First-principles data

## vapor-phase conversion of Ru(CO)$_4$ into RuH(CH$_3$O)(CO)$_4$ via CH$_3$OH oxidative addition
transition-state theory with Eckart tunneling on r2SCAN-D4//ωB97X-D3(BJ) results
remark: the same calculation in ωB97M-V missed its lab check on rates; may be far slower at low pressure
log₁₀ of the rate coefficient in cm³ molecule⁻¹ s⁻¹ at 100 °C in the high-pressure limit: -21.7
log₁₀ of the rate coefficient in cm³ molecule⁻¹ s⁻¹ at 200 °C in the high-pressure limit: -20.2
log₁₀ of the rate coefficient in cm³ molecule⁻¹ s⁻¹ at 300 °C in the high-pressure limit: -19.2
log₁₀ of the rate coefficient in cm³ molecule⁻¹ s⁻¹ at 400 °C in the high-pressure limit: -18.5

## cubic BAs [F$\bar{4}$3m], N at the As position (NAs), neutral
HSE06 (partly with r2SCAN force constants) + T-matrix and Boltzmann transport results
remark: the same calculation in r2SCAN missed its lab check
defect concentration at which κ$_{latt}$(300 K) is 10% below its defect-free value: 6.9e+17 per cm³
defect concentration at which κ$_{latt}$(300 K) is 50% below its defect-free value: 7.8e+18 per cm³

## polar orthorhombic ZrO$_2$ (space group 29) with a cation-site Te fraction of 6.25%, stress-free, one quasi-random Zr30Te2O64 cell, single domain, axis 1 the long one and 3 along the polarization as counted from fluorite
r2SCAN results
remark: not checked against measurements
stiffness matrix element C11: 335 GPa
stiffness matrix element C22: 361 GPa
stiffness matrix element C33: 357 GPa
stiffness matrix element C23: 120 GPa
stiffness matrix element C13: 101 GPa
stiffness matrix element C12: 132 GPa

## Ru(CO) adspecies on the Al termination of RuAl(100)
rev-vdW-DF2 results
net Bader charge of the adsorbate: -1.90 e
work-function difference between the surface with and without the adsorbate, one adsorbate per 1.07 nm²: 1.24 eV
largest harmonic frequency of the adsorbed species: 1934 cm^-1

## trisilylamine adsorbed on Si0.5Ge0.5(100), with OH on each dimer's Si and H on its Ge, on alternate sides of the row, coverage 0.82 per nm², intact
r2SCAN+rVV10 results
remark: not checked against measurements; one random arrangement of the alloy
ΔE$_{ads}$ (negative means binding): -0.62 eV

## atomic O adsorbed on Mo/Si-terminated tetragonal MoSi2(110)
r2SCAN+rVV10//rev-vdW-DF2 results
remark: the same calculation in rev-vdW-DF2 missed its lab check
formation energy ΔE$_f$ with respect to gaseous H$_2$O and H$_2$: -1.03 eV

## methyl-functionalized amorphous SiO$_2$ (model of SiOCH) with 2.8 Si-CH$_3$/nm² and 1.4 OH/nm², reaction [CHO2]* + Ru(tmm)(CO)3 → [CHO2]Ru(tmm)(CO)2* + CO (Ru(tmm)(CO)3 = tricarbonyl(trimethylenemethane)ruthenium) at a full inhibitor layer of HCOOH (bound by HCOOH + OH* → CHO2* + H2O; 1.4 per nm²), less one molecule per cell,, 1.45 nm² cell
ωB97M-V//r2SCAN+rVV10 results
remark: not checked against measurements; one patch of a glass that a learned potential made; the slab may have a lower form
reaction energy to the adsorbed products, relative to the separated reactants: 0.66 eV
reaction energy to the fully separated products, referenced to the separated reactants: 0.91 eV

## AlN [P6$_3$mc], wurtzite structure, in shear on (11-22) along [-1-123], other stresses relaxed
HSE06 on r2SCAN geometries results
remark: the same calculation in r2SCAN missed its lab check
theoretical strength in shear τ$_{th}$ (estimated at the strain of the r²SCAN stress peak): 21.6 GPa

## surface reaction CCHCHCHCCHC_ads → CHCCHCHCHC_ads + C$_{ads}$ over Rh(211)
optB88-vdW//rev-vdW-DF2 results
remark: the same calculation in rev-vdW-DF2 missed its lab check
intrinsic activation energy of the surface step, from the adsorbed reactant: 1.24 eV

## (2×1) Si(001) with H termination everywhere else, band of the rock of SiH3 bonded to Ge (2 modes per cell) at the reacting site after the step SiH3CH3(g) → SiH3* + CH3* (at the two atoms of one dimer (bare Ge and bare Ge)), 2.4 nm² cell
PBEsol results
remark: the product may have lower forms
ω$_{harm}$ (intensity-weighted mean): 476 cm^-1

## w-AlN with 6.25% Si and 2.08% compensating vacancies on the cation sublattice, (0001) film at -3% biaxial strain, one quasi-random Al44Si3N48 cell
r2SCAN+rVV10 results
ECN of Al: 4.0
mean bond length around Al: 1.858 angstrom
ECN of Si: 3.9
mean bond length around Si: 1.741 angstrom
ECN of N: 3.9
mean bond length around N: 1.847 angstrom

## a-In–Ga–Zn–O with cation ratio In:Ga:Zn = 3:1:2, Zn atom (bonded to 4 O at 1.90 to 2.02 Å), defect-free, quenched sample 2
r2SCAN with semicore states results
remark: such values missed their lab check; a learned potential made the glass; the sign means little, as η is near 1
⁶⁷Zn C_Q: 15.5 MHz

## gas-phase reaction Zr(NMe2)4(CO) → Zr(NMe2)4 + CO
ωB97M(2)//PBE0-D3(BJ) results
remark: not checked against measurements
bond-breaking enthalpy at 298 K: 12.3 kJ/mol

## elementary step CCH$_2$OH* + O* → CCHOH* + OH* on Ru(0001)
harmonic transition-state theory on r2SCAN+rVV10//rev-vdW-DF2 results
remark: the same calculation in rev-vdW-DF2 missed its lab check on barriers
common logarithm of the rate constant of the forward reaction in s⁻¹ per site, at 200 °C and unit coverages: -1.9
common logarithm of the rate constant of the forward reaction in s⁻¹ per site, at 300 °C and unit coverages: 0.7
common logarithm of the rate constant of the forward reaction in s⁻¹ per site, at 400 °C and unit coverages: 2.6
log₁₀(k_−1/s⁻¹), reverse step, per site with θ = 1 for each reacting adsorbate, T = 300 °C: 3.0

## Sn-O bond-breaking step in wet etching of a tin-oxo resist by aqueous HCl (cluster model Sn(CH$_3$)(OH)$_2$-OSn(OH)$_2$CH$_3$), 3 further explicit waters, etchant at 1 mol/L, its parts already together, a path on which the metal first binds the new group
ωB97M-V/C-PCM//B3LYP-D4 results
remark: this method missed its lab check; the change with temperature is unreliable; the metal has fewer neighbors than in many solids, so may react far more easily than its film; the metal may hold too few waters; ωB97M-V's barriers on metals are below measured ones; forms with a further bridge, which can be much lower, were left out
log10(k$_{Eyring}$/s⁻¹) per bond at 80 °C with 1 mol/L pre-associated etchant: 7.5

## gas-phase reaction Rh(iPr-amd)(C2H4)2 → Rh(C2H4)2 + iPr-amd, iPr-amd: N,N'-diisopropylacetamidinato
a collision-limit estimate on ωB97M-V//PBE0-D3(BJ) results
remark: not checked against measurements; unsure, as CCSD(T) disagrees
log10 k$_∞$ (s⁻¹), upper bound, 200 °C: -12.3
log10 k$_∞$ (s⁻¹), upper bound, 300 °C: -6.5
log10 k$_∞$ (s⁻¹), upper bound, 400 °C: -2.4

## gaseous PtBr2, name: platinum dibromide
binary-encounter-Bethe (BEB) theory on Hartree-Fock orbitals with an ωB97M-V threshold results
remark: not checked against measurements; Hartree-Fock's electronic state may differ from DFT's
total electron-impact ionization cross section at 100 eV: 11.9 Å²
total electron-impact ionization cross section at 200 eV: 9.32 Å²
total electron-impact ionization cross section at 500 eV: 5.43 Å²
total electron-impact ionization cross section at 1000 eV: 3.28 Å²

## gaseous Hf(NH2)2(NMe2), name: diamido(dimethylamido)hafnium
ωB97M-V//ωB97X-D3(BJ) results
remark: not checked against measurements
vertical IP: 5.72 eV
adiabatic ionization potential: 5.57 eV
EA_vert: 0.03 eV
adiabatic electron affinity E$_{ea}$: 0.21 eV
VDE (anion): 0.41 eV

## added fluorine atom in amorphous MoN, in one cell, at the most stable site, with nearby atoms Mo 2.12, Mo 2.13, Mo 2.30 Å away
r2SCAN results
remark: a most stable site has a host atom moved to another place, and a lower one may have been missed; a learned potential made the glass
net Bader charge of the fluorine atom: -0.76 e
rough estimate of the partial volume of fluorine: 5.6 Å³
largest displacement of any host atom (here N): 2.17 angstrom

## H loss from SiH$_4$* to give SiH$_3$* and H* on Si-terminated C49-TiSi$_2$(021) (a axis shortest, b axis longest)
rev-vdW-DF2 results
remark: not checked against measurements
ΔE$_{rxn}$ (species adsorbed separately): -1.15 eV

## a-InGaZnO$_4$ (cooled at 270 K/ps) with interstitial O, at a site where it rests at charge 0 as a peroxide ion, with O bonded to Ga at 1.90 Å, Ga at 2.04 Å, and O bonded to In at 2.31 Å, Zn at 2.31 Å, In at 2.63 Å
DD-PBE0 results
remark: a learned potential made the glass; not checked against measurements, and a related check on crystals missed; one site in one model
(0/2-) level's depth below the conduction band minimum: 1.35 eV
(0/2-) level relative to the valence band maximum: 2.07 eV

## bare monoclinic-phase HfO$_2$ ($\bar{1}$11) substrate, C atom (in C3H8N; bonded to 3 H and N) of the adsorbed product of the step Hf(NEtMe)4 → Hf(NEtMe)3* + NEtMe*, coverage 0.76 per nm²
r2SCAN ΔSCF on r2SCAN+rVV10 geometries results
remark: not checked against measurements; the product may have lower forms
E$_B$(C 1s) − E$_B$(C 1s of C bonded to 3 H and one N in gaseous TEMAH): -0.64 eV
C 1s initial-state shift vs. C bonded to 3 H and N in TEMAHf vapor: 0.41 eV
screening contribution to the C 1s binding energy shift with respect to C bound to 3 H and N in gaseous TEMAH: -1.05 eV

## gaseous AlCl2(NHMe), name: dichloro(methylamido)aluminium
ωB97X-D3(BJ) results
zero-point vibrational energy (ZPVE): 1.590 eV

## AuAl [P21/m], Au-Al divacancy, cell with β = 92°
PBEsol results
remark: the same calculation in r2SCAN missed its lab check on diffusion in compounds
defect formation energy (effective), E$_f$^eff, for the on-stoichiometry crystal at 300 °C: 1.60 eV